Calculations on a neutral Se-site vacancy (site 1 of 3) in Hf3ZrSe3Te5 (P3m1, #156) (48-atom cell, from the pure elements) with r²SCAN+D3(BJ) yield a formation energy E_f of 4.5 eV.
With DFT (LDA), we obtain for a neutral Au-site vacancy (11-fold site) in Au7Ag2In2 (C2/m, #12) (33-atom cell, from the pure elements) (remark: doubtful: it includes the strain energy of another functional's geometry) a formation energy E_f of 1.4 eV.